Simulation summary

* bare Ir(111) facet, reaction Cu(acac)2 → Cu(acac)* + acac* (dissociative adsorption), 1.02 nm² cell: r²SCAN+rVV10 (remark: crowded by its periodic images; the saddle covers only a later part of the step) Bader charge on the reacting Ir atom in the transition state 0.02 e, Bader charge on the reacting Cu atom in the transition state 0.79 e